Simulation summary

r2SCAN+rVV10 predicts that C9H3BCl4F2N2 in #2 has a N 2p PDOS per atom integrated over occupied states of 3.5, a barycentre of the filled part of the N 2p band referenced to the valence band edge Ev of -6.06 eV, a Cl 3p PDOS per atom integrated over occupied states of 5.0, a barycentre of the filled part of the Cl 3p band referenced to the valence band edge Ev of -3.85 eV, a F 2p PDOS per atom integrated over occupied states of 5.5 and a barycentre of the filled part of the F 2p band referenced to the valence band edge Ev of -4.89 eV.

DFT (r2SCAN) gives Zr4MnPd3 in #123 a ΔEf of -0.46 eV/atom.

DFT (r2SCAN) gives La2PdPtSn4 in #6 a DOS at the Fermi level of 0.38 per eV per atom.

DFT (r2SCAN) predicts that La3Pt8Zn in #160 has a La 5d PDOS per atom integrated over occupied states of 2.2, an occupied La 5d band centre relative to EF of -3.41 eV, a La 4f PDOS per atom integrated over occupied states of 0.2, an occupied La 4f band centre relative to EF of -2.56 eV, a Pt 5d PDOS per atom integrated over occupied states of 8.9 and an occupied Pt 5d band centre relative to EF of -3.43 eV.

r2SCAN+rVV10 shifted to the HSE06 gap gives MnAt2 in #164 an E_onset (direct absorption, α = 1/μm) of 3.25 eV, a calculated absorption onset energy minus bandgap of 0.31 eV, an E_onset (direct absorption, α = 10/μm) of 3.60 eV, an optical absorption coefficient for vertical transitions at a wavelength of 589 nm of 0.00 per μm and an ideal PCE at 0.5 μm absorber thickness (direct transitions only) of 2.3 %.

hybrid DFT (HSE06) predicts that K3YTa2O8 in P-3m1 has a calculated smallest valence-to-conduction band separation at the same k-point of 5.93 eV, a calculated electronic band gap Eg with SOC included of 5.86 eV and a calculated direct band gap with SOC of 5.89 eV.

r2SCAN+U gives kotoite-type trinickel diborate a largest sphere-integrated spin magnetic moment of 1.71 μ_B and an energy difference E_non-AM − EAM between the most stable non-altermagnetic and altermagnetic orders of -3.0 meV per magnetic atom.

DFT (r2SCAN) predicts that Ra2UO3N in #71 has an unsigned on-site spin magnetic moment (U, w/ SOC) of 0.88 μ_B.

DFT (r2SCAN) gives Eu5Re2O12 in #12 a N(EF) including spin-orbit coupling of 0.71 per eV per atom.

r2SCAN+rVV10 gives Cs3Sc2Cl9 in R-3c an energy separation ΔE to the next valence band of 0.04 eV.

r2SCAN+rVV10 shifted to the HSE06 gap predicts that Ca2PaScBi4 in P2/m has a RI (long-wavelength limit) of 4.34, a high-frequency relative permittivity of 18.8, a refractive index at 589 nm of 3.29, a birefringence in the long-wavelength limit of 0.523, a birefringence (λ = 589 nm) of 0.642 and an E_onset (direct absorption, α = 1/μm) of 0.67 eV.

DFT (r2SCAN) predicts that scheelite-type NGW in #82 has an E_above_hull of 0.0 meV/atom, an atomisation energy per atom of 6.37 eV/atom, a mass density of 7.25 g/cm3 and a formation energy per atom including spin-orbit coupling of -2.716 eV/atom.

r2SCAN+rVV10 gives Na2PaPuTe4 in #10 a Drude plasma energy ħΩ_p of 0.79 eV, a vF,rms of 1.10 ×10⁵ m/s, a ρ0 × λ of 95.4 ×10⁻¹⁶ Ω m², a minimum plasma energy ħω_p of 0.60 eV, a ħω_p (max) of 0.88 eV and a ρ × λ (best axis) of 78.7 ×10⁻¹⁶ Ω m².

r2SCAN shifted to the HSE06 gap with spin–orbit coupling predicts that KPbBiCl6 in P-31c has a RI (long-wavelength limit) of 1.93, a high-frequency relative permittivity of 3.73, a refractive index at 589 nm of 2.01, a birefringence in the long-wavelength limit of 0.046, a birefringence (λ = 589 nm) of 0.053 and an Abbe number Vd of 15.

r2SCAN+rVV10 predicts that RbInI4 in #161 has a magnitude of e²qQ/h at the In site of 47.2 MHz and a highest In NQR frequency of 7.29 MHz.

DFT (r2SCAN) gives Sc6SeO12 in #148 a bulk modulus of 184 GPa.

hybrid DFT (HSE06) gives Li4MnRhO6 in #5 a calculated band-gap energy of 1.70 eV.

hybrid DFT (HSE06) predicts that LaSmCr2O8 in #119 (remark: 4f moments left out) has a magnitude of the largest Cr magnetic moment within atomic spheres of 0.77 μ_B.

r2SCAN+rVV10 predicts that CaSn2F6 in #2 has an E_above_hull of 0.0 meV/atom, an atomisation energy per atom of 4.67 eV/atom, a mass density of 4.52 g/cm3 and a formation energy per atom including spin-orbit coupling of -3.058 eV/atom.

DFT (r2SCAN) predicts that YTa3O9 in P1 has a stiffness coefficient c44 of 54.0 GPa, a stiffness coefficient c55 of 54.7 GPa, a stiffness coefficient c66 of 116 GPa, a stiffness coefficient c14 of 5.4 GPa, a stiffness coefficient c15 of -1.0 GPa and a stiffness coefficient c16 of -8.0 GPa.

DFT (r2SCAN) predicts that Cu3Au2Al in #65 has a Cu 3d contribution to N(EF) in states per eV per Cu atom of 0.10, an Au 5d contribution to N(EF) in states per eV per Au atom of 0.090 and an Al 3p contribution to N(EF) in states per eV per Al atom of 0.40.

r2SCAN+rVV10 gives BaSr2Pt in #63 a Ba 5p PDOS per atom integrated over occupied states of 6.0, an occupied Ba 5p band centre relative to EF of -14.21 eV, a Pt 5d PDOS per atom integrated over occupied states of 9.5 and an occupied Pt 5d band centre relative to EF of -2.94 eV.

DFT (r2SCAN) predicts that NbVW in Cmme has a reflectivity at 450 nm of 55 %, a reflectivity at 550 nm of 59 %, a reflectivity at 633 nm of 62 % and a reflectivity at 650 nm of 62 %.

r2SCAN with spin–orbit coupling gives FeRuIrGa in #216 a spin-only saturation magnetization μ₀M_s of 0.91 T.